## LuVF6 (C2/m)
r2SCAN+U results
5d orbital population per Lu atom (occupied states): 0.9
centre of gravity of the occupied Lu 5d states with respect to the top of the valence band: -5.30 eV
4f orbital population per Lu atom (occupied states): 14
centre of gravity of the occupied Lu 4f states with respect to the top of the valence band: -2.90 eV
3d orbital population per V atom (occupied states): 2.9
centre of gravity of the occupied V 3d states with respect to the top of the valence band: -2.35 eV

## Ca2Cu3Si2 (C2/m, No. 12)
r²SCAN results
3d orbital population per Cu atom (occupied states): 9.7
EF-referenced center of mass of the occupied Cu 3d partial DOS: -3.62 eV
3p orbital population per Si atom (occupied states): 3.7
EF-referenced center of mass of the occupied Si 3p partial DOS: -3.25 eV

## SbSc2Y (Cmcm, No. 63)
r2SCAN+rVV10 results
4d orbital population per Y atom (occupied states): 2.2
EF-referenced center of mass of the occupied Y 4d partial DOS: -1.92 eV
3d orbital population per Sc atom (occupied states): 1.9
EF-referenced center of mass of the occupied Sc 3d partial DOS: -1.09 eV
5s orbital population per Sb atom (occupied states): 1.5
EF-referenced center of mass of the occupied Sb 5s partial DOS: -9.95 eV

## Li4Ni3O16Sn2Ti3 (P1, No. 1)
r2SCAN+U results
5p orbital population per Sn atom (occupied states): 0.9
centre of gravity of the occupied Sn 5p states with respect to the top of the valence band: -4.58 eV
2p orbital population per O atom (occupied states): 5.0
centre of gravity of the occupied O 2p states with respect to the top of the valence band: -3.06 eV

## bismite (Bi2O3)
r²SCAN results
6s orbital population per Bi atom (occupied states): 1.7
centre of gravity of the occupied Bi 6s states with respect to the top of the valence band: -8.34 eV
6p orbital population per Bi atom (occupied states): 1.4
centre of gravity of the occupied Bi 6p states with respect to the top of the valence band: -3.52 eV
2p orbital population per O atom (occupied states): 5.0
centre of gravity of the occupied O 2p states with respect to the top of the valence band: -2.50 eV

## B12H12Sn (C2/c, No. 15)
r²SCAN results
5s orbital population per Sn atom (occupied states): 1.9
centre of gravity of the occupied Sn 5s states with respect to the top of the valence band: -3.58 eV
5p orbital population per Sn atom (occupied states): 0.9
centre of gravity of the occupied Sn 5p states with respect to the top of the valence band: -3.73 eV
2p orbital population per B atom (occupied states): 2.4
centre of gravity of the occupied B 2p states with respect to the top of the valence band: -2.98 eV

## AuS2Y (Pnma, No. 62)
r²SCAN results
4d orbital population per Y atom (occupied states): 1.7
5d orbital population per Au atom (occupied states): 9.5
centre of gravity of the occupied Au 5d states with respect to the top of the valence band: -2.75 eV
3p orbital population per S atom (occupied states): 4.8
centre of gravity of the occupied S 3p states with respect to the top of the valence band: -2.35 eV

## RaAsS3 (P21/c)
r2SCAN+rVV10 results
4s orbital population per As atom (occupied states): 1.4
centre of gravity of the occupied As 4s states with respect to the top of the valence band: -12.28 eV
4p orbital population per As atom (occupied states): 2.9
3p orbital population per S atom (occupied states): 4.8
centre of gravity of the occupied S 3p states with respect to the top of the valence band: -1.62 eV

## Mn3Fe2O8 (C2/m)
r2SCAN+U results
3d orbital population per Mn atom (occupied states): 4.8
centre of gravity of the occupied Mn 3d states with respect to the top of the valence band: -5.41 eV
3d orbital population per Fe atom (occupied states): 6.1
centre of gravity of the occupied Fe 3d states with respect to the top of the valence band: -3.96 eV
2p orbital population per O atom (occupied states): 5.0
centre of gravity of the occupied O 2p states with respect to the top of the valence band: -4.66 eV

## PaBr4 (I41/amd)
r2SCAN+rVV10 results
6d orbital population per Pa atom (occupied states): 2.2
5f orbital population per Pa atom (occupied states): 1.8
centre of gravity of the occupied Pa 5f states with respect to the top of the valence band: -1.20 eV
4p orbital population per Br atom (occupied states): 5.2
centre of gravity of the occupied Br 4p states with respect to the top of the valence band: -3.27 eV

## MnNbO6Sr2 (C2/m, No. 12)
r2SCAN+U results
3d orbital population per Mn atom (occupied states): 4.9
centre of gravity of the occupied Mn 3d states with respect to the top of the valence band: -4.16 eV
4d orbital population per Nb atom (occupied states): 2.6
centre of gravity of the occupied Nb 4d states with respect to the top of the valence band: -5.00 eV
2p orbital population per O atom (occupied states): 5.1
centre of gravity of the occupied O 2p states with respect to the top of the valence band: -3.49 eV

## RhSiTe (P21/c, No. 14)
r²SCAN results
5p orbital population per Te atom (occupied states): 4.1
centre of gravity of the occupied Te 5p states with respect to the top of the valence band: -3.42 eV

## AsCoV (Pnma, No. 62)
r²SCAN results
4p orbital population per As atom (occupied states): 3.8
centre of gravity of the occupied As 4p states with respect to the top of the valence band: -5.14 eV

## Cl4InTl (I41/amd, No. 141)
r2SCAN+rVV10 results
6s orbital population per Tl atom (occupied states): 2.0
centre of gravity of the occupied Tl 6s states with respect to the top of the valence band: -2.40 eV
6p orbital population per Tl atom (occupied states): 0.7
5s orbital population per In atom (occupied states): 0.8
centre of gravity of the occupied In 5s states with respect to the top of the valence band: -6.48 eV
5p orbital population per In atom (occupied states): 1.3

## SnSr (Cmcm, No. 63)
r²SCAN results
5s orbital population per Sn atom (occupied states): 1.6
EF-referenced center of mass of the occupied Sn 5s partial DOS: -7.29 eV
5p orbital population per Sn atom (occupied states): 3.6
EF-referenced center of mass of the occupied Sn 5p partial DOS: -2.01 eV

## MoRbS4Tl (Cmcm, No. 63)
r2SCAN+rVV10 results
4p orbital population per Rb atom (occupied states): 6.0
centre of gravity of the occupied Rb 4p states with respect to the top of the valence band: -10.45 eV
6s orbital population per Tl atom (occupied states): 1.9
centre of gravity of the occupied Tl 6s states with respect to the top of the valence band: -4.26 eV
6p orbital population per Tl atom (occupied states): 0.9
4d orbital population per Mo atom (occupied states): 4.9

## C6H4N2O7 (P21)
r2SCAN+rVV10 results
2p orbital population per N atom (occupied states): 1.9
centre of gravity of the occupied N 2p states with respect to the top of the valence band: -7.84 eV

## BGa3Ge3H4Na4O12 sodalite
r²SCAN results
4s orbital population per Ga atom (occupied states): 0.5
centre of gravity of the occupied Ga 4s states with respect to the top of the valence band: -5.20 eV
4p orbital population per Ga atom (occupied states): 0.8
centre of gravity of the occupied Ga 4p states with respect to the top of the valence band: -2.77 eV
4s orbital population per Ge atom (occupied states): 0.5
centre of gravity of the occupied Ge 4s states with respect to the top of the valence band: -6.35 eV

## CoGa5Lu (P4/mmm, No. 123)
r²SCAN results
5d orbital population per Lu atom (occupied states): 2.7
EF-referenced center of mass of the occupied Lu 5d partial DOS: -3.27 eV
4f orbital population per Lu atom (occupied states): 14
EF-referenced center of mass of the occupied Lu 4f partial DOS: -4.95 eV
3d orbital population per Co atom (occupied states): 8.0
EF-referenced center of mass of the occupied Co 3d partial DOS: -1.88 eV

## Ga3SrY (Cmcm, No. 63)
r²SCAN results
4d orbital population per Y atom (occupied states): 1.8
EF-referenced center of mass of the occupied Y 4d partial DOS: -1.54 eV
4s orbital population per Ga atom (occupied states): 1.1
EF-referenced center of mass of the occupied Ga 4s partial DOS: -6.36 eV
4p orbital population per Ga atom (occupied states): 2.6
EF-referenced center of mass of the occupied Ga 4p partial DOS: -1.95 eV

## CeI6Na3 (C2, No. 5)
r2SCAN+U results
5d orbital population per Ce atom (occupied states): 1.7
4f orbital population per Ce atom (occupied states): 1.2
centre of gravity of the occupied Ce 4f states with respect to the top of the valence band: -0.07 eV
5p orbital population per I atom (occupied states): 5.5
centre of gravity of the occupied I 5p states with respect to the top of the valence band: -1.49 eV

## C4CrTa2Y (Cmcm, No. 63)
r²SCAN results
4d orbital population per Y atom (occupied states): 1.9
5d orbital population per Ta atom (occupied states): 3.6
3d orbital population per Cr atom (occupied states): 5.0
EF-referenced center of mass of the occupied Cr 3d partial DOS: -3.46 eV
2p orbital population per C atom (occupied states): 3.3
EF-referenced center of mass of the occupied C 2p partial DOS: -3.82 eV

## Pd4PtY5 (P4/mmm, No. 123)
r²SCAN results
4d orbital population per Y atom (occupied states): 2.0
EF-referenced center of mass of the occupied Y 4d partial DOS: -2.58 eV
4d orbital population per Pd atom (occupied states): 9.3
EF-referenced center of mass of the occupied Pd 4d partial DOS: -3.42 eV
5d orbital population per Pt atom (occupied states): 9.0
EF-referenced center of mass of the occupied Pt 5d partial DOS: -3.56 eV

## Na2Zn(SO4)2·4H2O (P21/c, No. 14)
r²SCAN results
3d orbital population per Zn atom (occupied states): 10
centre of gravity of the occupied Zn 3d states with respect to the top of the valence band: -3.57 eV
1s orbital population per H atom (occupied states): 0.4
centre of gravity of the occupied H 1s states with respect to the top of the valence band: -6.99 eV
3p orbital population per S atom (occupied states): 1.2
centre of gravity of the occupied S 3p states with respect to the top of the valence band: -5.76 eV